Computed values

compound  symmetry  case  functional  electronic DOS in a window of about ±0.4 eV centered on the Fermi energy [states/eV per atom]
trigonal ordered CuS0.5Se0.5  P3m1, no. 156  -1.5% biaxial strain in the (0001) plane  vdW-DF2  0.299